[r²SCAN] TiReMn in P3̄m1, no. 164: width of the photon-energy interval showing hyperbolic behaviour = 0.00 eV, C*ab = 2, L* value = 83, a* = 2, CIELAB yellow-blue coordinate b* = 0.00, lowest plasma energy Ep over electric-field directions = 4.12 eV
[r²SCAN] Cu₃AsS₄ in P4̄3m, no. 215: width of the photon-energy interval showing hyperbolic behaviour = 0.00 eV, C*ab = 4, L* value = 60, a* = 3, CIELAB yellow-blue coordinate b* = 2, total solar absorptance of a smooth, flat surface = 69 %
[r2SCAN+rVV10] Hf2NF2 in P-3m1: width of the photon-energy interval showing hyperbolic behaviour = 1.70 eV, C*ab = 6, L* value = 78, a* = -5, CIELAB yellow-blue coordinate b* = 2, lowest plasma energy Ep over electric-field directions = 0.60 eV
[r²SCAN] Li₁₅Ge₄ in I4̄3d, no. 220: width of the photon-energy interval showing hyperbolic behaviour = 0.00 eV, C*ab = 7, L* value = 71, a* = -6, CIELAB yellow-blue coordinate b* = 3, lowest plasma energy Ep over electric-field directions = 1.69 eV